DFT results

crystal  space group  case  functional  result
Mg2Ga2O5  C2  -  r²SCAN  density 4.98 g/cm³; energy above competing phases 24 meV/atom; cohesive energy 5.09 eV/atom
Ni4Mo11N16  P3m1  double counting: fixed, bands: r2scan, kelvin: 600  r2SCAN+DMFT at 600 K with a fixed double counting, paramagnetic  paramagnet's gap by DMFT 0.0 eV; paramagnet's largest lasting local moment along one axis by DMFT 0.66 μB; largest instantaneous local moment along one axis by DMFT 1.69 μB
MnSb2Se5  P1  -  r2SCAN+rVV10  volume 25.9 Å³/atom
CoRu  P63/mmc  -  r²SCAN  spin polarisation of a current along its best direction 0.00 %; largest altermagnetic splitting 0.51 eV; mean altermagnetic splitting 0.067 eV; lead of the best altermagnetic order over the best other 5.6 meV per magnetic atom